DFT results

1. La2Bi2Th5O10 (I4/mmm), temperature: 300: r2SCAN meta-GGA direction-averaged phonon thermal conductivity of the isotopically pure crystal at 300 K from the Boltzmann transport equation with r2SCAN 6.17 W m⁻¹ K⁻¹, four-phonon (4ph) share of scattering among the phonons responsible for heat transport at 300 K from the Peierls–Boltzmann equation in r2SCAN 6.0 %, phonon mean-free-path at a normalised accumulated thermal conductivity of 0.5 at 300 K (Peierls–Boltzmann equation, r²SCAN) 21.0 nm
2. orthorhombic Mg7Zn3F20 (Pmn2_1, orthorhombic), temperature: 300: r2SCAN meta-GGA direction-averaged phonon thermal conductivity of the isotopically pure crystal at 300 K from the Boltzmann transport equation with r2SCAN 9.55 W m⁻¹ K⁻¹, four-phonon (4ph) share of scattering among the phonons responsible for heat transport at 300 K from the Peierls–Boltzmann equation in r2SCAN 9.0 %, phonon mean-free-path at a normalised accumulated thermal conductivity of 0.5 at 300 K (Peierls–Boltzmann equation, r²SCAN) 12.1 nm
3. monoclinic Ni5Al6O14 (P2/m, monoclinic), temperature: 300: r2SCAN meta-GGA (remark: without scattering by spins) direction-averaged phonon thermal conductivity of the isotopically pure crystal at 300 K from the Boltzmann transport equation with r2SCAN 17.32 W m⁻¹ K⁻¹
4. Pt7AsS13 (P2/m), temperature: 300: r2SCAN meta-GGA direction-averaged phonon thermal conductivity of the isotopically pure crystal at 300 K from the Boltzmann transport equation with r2SCAN 46.06 W m⁻¹ K⁻¹, four-phonon (4ph) share of scattering among the phonons responsible for heat transport at 300 K from the Peierls–Boltzmann equation in r2SCAN 6.6 %, phonon mean-free-path at a normalised accumulated thermal conductivity of 0.5 at 300 K (Peierls–Boltzmann equation, r²SCAN) 182.0 nm
5. Cs4Cd2GeSiTe8 (Pca21), temperature: 300: r2SCAN+rVV10 direction-averaged phonon thermal conductivity of the isotopically pure crystal at 300 K from the Boltzmann transport equation with r2SCAN 0.23 W m⁻¹ K⁻¹, four-phonon (4ph) share of scattering among the phonons responsible for heat transport at 300 K from the Peierls–Boltzmann equation in r2SCAN 22.0 %, phonon mean-free-path at a normalised accumulated thermal conductivity of 0.5 at 300 K (Peierls–Boltzmann equation, r²SCAN) 7.9 nm
6. monoclinic Ga2Si2O7 (C2/c, monoclinic), temperature: 300: r2SCAN meta-GGA direction-averaged phonon thermal conductivity of the isotopically pure crystal at 300 K from the Boltzmann transport equation with r2SCAN 12.78 W m⁻¹ K⁻¹, four-phonon (4ph) share of scattering among the phonons responsible for heat transport at 300 K from the Peierls–Boltzmann equation in r2SCAN 8.5 %, phonon mean-free-path at a normalised accumulated thermal conductivity of 0.5 at 300 K (Peierls–Boltzmann equation, r²SCAN) 109.9 nm
7. monoclinic LuMn4CuBe9As10 (Cm, monoclinic), temperature: 300: r2SCAN meta-GGA (remark: without scattering by spins) direction-averaged phonon thermal conductivity of the isotopically pure crystal at 300 K from the Boltzmann transport equation with r2SCAN 1.77 W m⁻¹ K⁻¹
8. tetragonal Ag2Be7Te8 (P-4m2, tetragonal), temperature: 300: r2SCAN+rVV10 direction-averaged phonon thermal conductivity of the isotopically pure crystal at 300 K from the Boltzmann transport equation with r2SCAN 2.81 W m⁻¹ K⁻¹, four-phonon (4ph) share of scattering among the phonons responsible for heat transport at 300 K from the Peierls–Boltzmann equation in r2SCAN 13.9 %, phonon mean-free-path at a normalised accumulated thermal conductivity of 0.5 at 300 K (Peierls–Boltzmann equation, r²SCAN) 14.0 nm
9. LaTaO4 (P2/c), temperature: 300: r2SCAN meta-GGA direction-averaged phonon thermal conductivity of the isotopically pure crystal at 300 K from the Boltzmann transport equation with r2SCAN 2.50 W m⁻¹ K⁻¹, four-phonon (4ph) share of scattering among the phonons responsible for heat transport at 300 K from the Peierls–Boltzmann equation in r2SCAN 8.8 %, phonon mean-free-path at a normalised accumulated thermal conductivity of 0.5 at 300 K (Peierls–Boltzmann equation, r²SCAN) 6.0 nm
10. hexagonal Be9O6N2 (P6_3/mmc, hexagonal), temperature: 300, grain: 20: r2SCAN meta-GGA direction-averaged phonon thermal conductivity of the isotopically pure crystal at 300 K from the Boltzmann transport equation with r2SCAN 114.38 W m⁻¹ K⁻¹, four-phonon (4ph) share of scattering among the phonons responsible for heat transport at 300 K from the Peierls–Boltzmann equation in r2SCAN 4.3 %, phonon mean-free-path at a normalised accumulated thermal conductivity of 0.5 at 300 K (Peierls–Boltzmann equation, r²SCAN) 53.4 nm
11. triclinic Hg4As3P5 (P1, triclinic), temperature: 300: r2SCAN+rVV10 direction-averaged phonon thermal conductivity of the isotopically pure crystal at 300 K from the Boltzmann transport equation with r2SCAN 0.91 W m⁻¹ K⁻¹, four-phonon (4ph) share of scattering among the phonons responsible for heat transport at 300 K from the Peierls–Boltzmann equation in r2SCAN 21.5 %, phonon mean-free-path at a normalised accumulated thermal conductivity of 0.5 at 300 K (Peierls–Boltzmann equation, r²SCAN) 57.1 nm
12. monoclinic Zn4Be13S16 (C2, monoclinic), temperature: 300: r2SCAN meta-GGA direction-averaged phonon thermal conductivity of the isotopically pure crystal at 300 K from the Boltzmann transport equation with r2SCAN 20.52 W m⁻¹ K⁻¹, four-phonon (4ph) share of scattering among the phonons responsible for heat transport at 300 K from the Peierls–Boltzmann equation in r2SCAN 9.0 %, phonon mean-free-path at a normalised accumulated thermal conductivity of 0.5 at 300 K (Peierls–Boltzmann equation, r²SCAN) 40.1 nm
13. orthorhombic Rb10Cu2Cd3Sn3Sb2 (Cmcm, orthorhombic), temperature: 300: r2SCAN meta-GGA direction-averaged phonon thermal conductivity of the isotopically pure crystal at 300 K from the Boltzmann transport equation with r2SCAN 0.36 W m⁻¹ K⁻¹, four-phonon (4ph) share of scattering among the phonons responsible for heat transport at 300 K from the Peierls–Boltzmann equation in r2SCAN 15.7 %, phonon mean-free-path at a normalised accumulated thermal conductivity of 0.5 at 300 K (Peierls–Boltzmann equation, r²SCAN) 4.6 nm
14. orthorhombic Zn2GeS2 (Imm2, orthorhombic), temperature: 300: r2SCAN meta-GGA direction-averaged phonon thermal conductivity of the isotopically pure crystal at 300 K from the Boltzmann transport equation with r2SCAN 17.99 W m⁻¹ K⁻¹, four-phonon (4ph) share of scattering among the phonons responsible for heat transport at 300 K from the Peierls–Boltzmann equation in r2SCAN 12.9 %, phonon mean-free-path at a normalised accumulated thermal conductivity of 0.5 at 300 K (Peierls–Boltzmann equation, r²SCAN) 214.7 nm
15. tetragonal Be2Si7S16 (I-42m, tetragonal), temperature: 300: r2SCAN meta-GGA direction-averaged phonon thermal conductivity of the isotopically pure crystal at 300 K from the Boltzmann transport equation with r2SCAN 4.23 W m⁻¹ K⁻¹, four-phonon (4ph) share of scattering among the phonons responsible for heat transport at 300 K from the Peierls–Boltzmann equation in r2SCAN 12.7 %, phonon mean-free-path at a normalised accumulated thermal conductivity of 0.5 at 300 K (Peierls–Boltzmann equation, r²SCAN) 26.0 nm
16. monoclinic Na7BiMg2HgTeO12 (P2, monoclinic), temperature: 300: r2SCAN meta-GGA direction-averaged phonon thermal conductivity of the isotopically pure crystal at 300 K from the Boltzmann transport equation with r2SCAN 2.28 W m⁻¹ K⁻¹, four-phonon (4ph) share of scattering among the phonons responsible for heat transport at 300 K from the Peierls–Boltzmann equation in r2SCAN 8.3 %, phonon mean-free-path at a normalised accumulated thermal conductivity of 0.5 at 300 K (Peierls–Boltzmann equation, r²SCAN) 23.0 nm
17. orthorhombic Zn2SiS2 (Imm2, orthorhombic), temperature: 300: r2SCAN meta-GGA direction-averaged phonon thermal conductivity of the isotopically pure crystal at 300 K from the Boltzmann transport equation with r2SCAN 15.75 W m⁻¹ K⁻¹, four-phonon (4ph) share of scattering among the phonons responsible for heat transport at 300 K from the Peierls–Boltzmann equation in r2SCAN 12.8 %, phonon mean-free-path at a normalised accumulated thermal conductivity of 0.5 at 300 K (Peierls–Boltzmann equation, r²SCAN) 212.8 nm
18. orthorhombic CsRbCdSiSe4 (Pca2_1, orthorhombic), temperature: 300: r2SCAN+rVV10 direction-averaged phonon thermal conductivity of the isotopically pure crystal at 300 K from the Boltzmann transport equation with r2SCAN 0.34 W m⁻¹ K⁻¹, four-phonon (4ph) share of scattering among the phonons responsible for heat transport at 300 K from the Peierls–Boltzmann equation in r2SCAN 15.3 %, phonon mean-free-path at a normalised accumulated thermal conductivity of 0.5 at 300 K (Peierls–Boltzmann equation, r²SCAN) 11.5 nm
19. hexagonal WSeS (tungsten sulfoselenide) (P-6m2, hexagonal), temperature: 300: r2SCAN+rVV10 direction-averaged phonon thermal conductivity of the isotopically pure crystal at 300 K from the Boltzmann transport equation with r2SCAN 96.62 W m⁻¹ K⁻¹, four-phonon (4ph) share of scattering among the phonons responsible for heat transport at 300 K from the Peierls–Boltzmann equation in r2SCAN 4.0 %, phonon mean-free-path at a normalised accumulated thermal conductivity of 0.5 at 300 K (Peierls–Boltzmann equation, r²SCAN) 299.1 nm
20. monoclinic Cs2Hf7O15 (C2/m, monoclinic), temperature: 300: r2SCAN meta-GGA direction-averaged phonon thermal conductivity of the isotopically pure crystal at 300 K from the Boltzmann transport equation with r2SCAN 3.27 W m⁻¹ K⁻¹, four-phonon (4ph) share of scattering among the phonons responsible for heat transport at 300 K from the Peierls–Boltzmann equation in r2SCAN 4.9 %, phonon mean-free-path at a normalised accumulated thermal conductivity of 0.5 at 300 K (Peierls–Boltzmann equation, r²SCAN) 15.6 nm
21. trigonal WMoS4 (P-3m1, trigonal), temperature: 300: r2SCAN+rVV10 direction-averaged phonon thermal conductivity of the isotopically pure crystal at 300 K from the Boltzmann transport equation with r2SCAN 138.76 W m⁻¹ K⁻¹, four-phonon (4ph) share of scattering among the phonons responsible for heat transport at 300 K from the Peierls–Boltzmann equation in r2SCAN 3.9 %, phonon mean-free-path at a normalised accumulated thermal conductivity of 0.5 at 300 K (Peierls–Boltzmann equation, r²SCAN) 338.0 nm
22. monoclinic CoAl5Te3O18 (C2/m, monoclinic), temperature: 300: r2SCAN meta-GGA direction-averaged phonon thermal conductivity of the isotopically pure crystal at 300 K from the Boltzmann transport equation with r2SCAN 30.66 W m⁻¹ K⁻¹, four-phonon (4ph) share of scattering among the phonons responsible for heat transport at 300 K from the Peierls–Boltzmann equation in r2SCAN 1.8 %, phonon mean-free-path at a normalised accumulated thermal conductivity of 0.5 at 300 K (Peierls–Boltzmann equation, r²SCAN) 113.2 nm
23. delafossite cuprous aluminate (R-3m, rhombohedral), temperature: 300: r2SCAN meta-GGA direction-averaged phonon thermal conductivity of the isotopically pure crystal at 300 K from the Boltzmann transport equation with r2SCAN 61.63 W m⁻¹ K⁻¹, four-phonon (4ph) share of scattering among the phonons responsible for heat transport at 300 K from the Peierls–Boltzmann equation in r2SCAN 10.5 %, phonon mean-free-path at a normalised accumulated thermal conductivity of 0.5 at 300 K (Peierls–Boltzmann equation, r²SCAN) 74.3 nm
24. α-copper gallium oxide, temperature: 300: r2SCAN meta-GGA direction-averaged phonon thermal conductivity of the isotopically pure crystal at 300 K from the Boltzmann transport equation with r2SCAN 30.75 W m⁻¹ K⁻¹, four-phonon (4ph) share of scattering among the phonons responsible for heat transport at 300 K from the Peierls–Boltzmann equation in r2SCAN 14.2 %, phonon mean-free-path at a normalised accumulated thermal conductivity of 0.5 at 300 K (Peierls–Boltzmann equation, r²SCAN) 125.9 nm
25. hexagonal Na2TaNbO4 (P-6m2, hexagonal), temperature: 300: r2SCAN meta-GGA direction-averaged phonon thermal conductivity of the isotopically pure crystal at 300 K from the Boltzmann transport equation with r2SCAN 32.27 W m⁻¹ K⁻¹, four-phonon (4ph) share of scattering among the phonons responsible for heat transport at 300 K from the Peierls–Boltzmann equation in r2SCAN 5.0 %, phonon mean-free-path at a normalised accumulated thermal conductivity of 0.5 at 300 K (Peierls–Boltzmann equation, r²SCAN) 55.3 nm
26. tetragonal CdBe4Te5 (I-4m2, tetragonal), temperature: 300: r2SCAN+rVV10 direction-averaged phonon thermal conductivity of the isotopically pure crystal at 300 K from the Boltzmann transport equation with r2SCAN 11.69 W m⁻¹ K⁻¹, four-phonon (4ph) share of scattering among the phonons responsible for heat transport at 300 K from the Peierls–Boltzmann equation in r2SCAN 11.8 %, phonon mean-free-path at a normalised accumulated thermal conductivity of 0.5 at 300 K (Peierls–Boltzmann equation, r²SCAN) 51.3 nm
27. Mg3Zn3Mn2Mo7ON14 (P3m1), temperature: 300: r2SCAN meta-GGA (remark: without scattering by spins) direction-averaged phonon thermal conductivity of the isotopically pure crystal at 300 K from the Boltzmann transport equation with r2SCAN 20.78 W m⁻¹ K⁻¹
28. orthorhombic Ge13Se3 (Cmcm, orthorhombic), temperature: 300: r2SCAN meta-GGA (remark: without scattering by electrons) direction-averaged phonon thermal conductivity of the isotopically pure crystal at 300 K from the Boltzmann transport equation with r2SCAN 6.46 W m⁻¹ K⁻¹
29. orthorhombic V2Ir2Ge9 (Imm2, orthorhombic), temperature: 300: r2SCAN meta-GGA direction-averaged phonon thermal conductivity of the isotopically pure crystal at 300 K from the Boltzmann transport equation with r2SCAN 13.70 W m⁻¹ K⁻¹, four-phonon (4ph) share of scattering among the phonons responsible for heat transport at 300 K from the Peierls–Boltzmann equation in r2SCAN 4.9 %, phonon mean-free-path at a normalised accumulated thermal conductivity of 0.5 at 300 K (Peierls–Boltzmann equation, r²SCAN) 125.4 nm, κL(isotopically pure)/κL(natural) − 1 (r2SCAN, 300 K) 6.0 %
30. Y4Mg3In14Sn3N24 (P3), temperature: 300, grain: 50: r2SCAN meta-GGA direction-averaged phonon thermal conductivity of the isotopically pure crystal at 300 K from the Boltzmann transport equation with r2SCAN 15.86 W m⁻¹ K⁻¹, four-phonon (4ph) share of scattering among the phonons responsible for heat transport at 300 K from the Peierls–Boltzmann equation in r2SCAN 4.0 %, phonon mean-free-path at a normalised accumulated thermal conductivity of 0.5 at 300 K (Peierls–Boltzmann equation, r²SCAN) 142.8 nm